DFT results

Within r²SCAN+D3(BJ), 3R-MoS2 (R3m) (+1.5% uniaxial strain along [11-20]) is found to have a lowest optical phonon at the zone centre (negative if imaginary) of 286.5 cm⁻¹. Within HSE, CsLiHgS2 (I-4m2) is found to have a calculated band gap of 2.26 eV.